First-principles data

Task: estimate the DFT (r2SCAN) result for Zn4S2SeTe in Ama2.
Answer: effective mass of electrons 0.16 m_e

Q: What does vdW-DF-C09 give for BaLa2O4 in Cmcm (uniaxially strained by +0.75% along [100])?
A: The orientationally averaged effective hole mass (harmonic average) is 1.732 m_e.

Task: estimate the DFT-PBEsol result for B2 CuZr (remark: without LO-TO splitting).
Answer: maximum zone-center phonon frequency (no LO-TO splitting) 159 cm^-1

Q: What does DFT-PBEsol give for CoFe in R-3m?
A: The ρ_calc is 8.762 g/cm3, the average distance from each atom to its closest neighbor is 2.484 Å, the unit-cell parameter a is 2.490 Å, the c-axis lattice parameter is 12.15 Å and the minimum Co–neighbor distance d_min is 2.484 Å.
Experimentally, CoFe (phase not stated) has a density of 8031 kg/m³.

Q: What does PET-OMat-S (machine-learned potential) give for IrCuZnGa in I-4m2 (-1.2% biaxial strain in the (001) plane)?
A: The cell volume per atom is 13.7 Å³/atom.

Task: estimate the DFT (r2SCAN) result for AgZrNO in P4/mmm (P = 2.5 GPa).
Answer: calculated band gap 0.00 eV

Q: What does MACE-MPA-0+D3(BJ) (machine-learned potential) give for Mg2SiO4 in C2/m?
A: The formation energy from the elements is -2.83 eV per atom.
When Mg2SiO4 (Pnma) is measured, the formation enthalpy is -2174 kJ/mol, or -3.2189 eV/atom (298 K).

Q: What does DFT (r2SCAN) give for WFeNi6 in P4/mmm (P = 7.5 GPa)?
A: The calculated band gap is 0.00 eV.

Q: What does hybrid DFT (HSE06) give for ZrMoCrN3 in Imm2?
A: The density of states within about 0.2 eV of the Fermi energy is 0.413 states/eV per atom.

Task: estimate the hybrid DFT (HSE06) result for Pd2AlSn in P21/c (uniaxially strained by -2.4% along [001]).
Answer: cell volume per atom 17.2 Å³/atom

Q: What does hybrid DFT (HSE06) give for wurtzite CdTe in P63mc (+1.5% shear strain between [0001] and [11-20])?
A: The average distance from each atom to its closest neighbor is 2.839 Å, the shortest Te nearest-neighbour distance is 2.839 Å and the longest Te bond length in the first coordination shell is 2.846 Å.

Task: estimate the DFT-PBEsol result for CsH in Pm-3m ((111) plane strained biaxially by +2%).
Answer: orientationally averaged effective hole mass (harmonic average) 0.394 m_e, strain energy Es 1.453 meV/atom and direction-averaged in-plane stress σip (positive for tension) 0.491 GPa